Sc3InN4 (R-3m), -0.75% uniaxial strain along [1-100]
functional: PBE
energy relative to the unstrained cell: 0.765 meV/atom
uniaxial stress, positive in tension: -2.590 GPa

BaCaZr2O6 (Amm2)
functional: LDA
hole mass (harmonic mean over directions): 1.820 m_e

In2GeSiO7 (Cm), -3% biaxial strain in (001), no Poisson relaxation
functional: PBEsol
mean electron effective mass: 0.31 electron masses

TaWRe (Amm2)
functional: MACE-MPA-0 (machine-learned potential)
remark: without LO-TO splitting
highest zone-center phonon frequency: 188 cm⁻¹